Computed values

PBEsol run on nickel monosilicide (Pnma), random substitution of silicon by aluminum, 12.0 defects per 100 lattice sites, i.e. 24% of the Si sublattice (remark: a cell changed shape, which a film might not allow) finished: density of states at the Fermi level = 0.24 states/(eV atom)